Simulation summary

tetragonal barium scandium oxide Ba2Sc2O5 in P4/mmm, tetragonal; rigid-ion Morse (force field); lowest zone-centre optic mode frequency (negative when imaginary) 84.71 1/cm
trigonal hafnium zirconium niobium telluride HfZrNbTe6 in P3m1, trigonal, -1.6% biaxial strain in the (0001) plane; r2SCAN+rVV10; lowest zone-centre optic mode frequency (negative when imaginary) 19.91 1/cm
V5Cr in P4/mmm, on the lattice of Ta5Cr; PBEsol (remark: doubtful); lowest zone-centre optic mode frequency (negative when imaginary) 38.14 1/cm
monoclinic ordered Nb0.4Ta0.6 in C2/m, monoclinic; PBEsol; lowest zone-centre optic mode frequency (negative when imaginary) 73.99 1/cm
B1 barium oxide, +4.5% shear strain between [001] and [110]; PBEsol; lowest zone-centre optic mode frequency (negative when imaginary) 75.94 1/cm
monoclinic intermetallic V4Ni in C2/m, monoclinic, +3% biaxial strain in the (001) plane, other dimensions held; MEAM (force field); lowest zone-centre optic mode frequency (negative when imaginary) 142.3 1/cm
rhombohedral ordered Sn0.1Ge0.3Si0.6 in R3m, rhombohedral, +2.4% biaxial strain in the (0001) plane, other dimensions held; MACE-MPA-0 (machine-learned potential); lowest zone-centre optic mode frequency (negative when imaginary) 51.17 1/cm
zinc-blende cadmium sulfide, +0.5% biaxial strain in the (110) plane; PBEsol; lowest zone-centre optic mode frequency (negative when imaginary) 232.1 1/cm; average lattice thermal conductivity at 300 K 15.70 W/(m·K); κ_l,avg (300 K, no isotope scattering) 16.57 W/(m·K) [expt.: unstrained CdS (phase not stated): thermal conductivity = 0.16 W/(cm K) (300 K, lattice part)]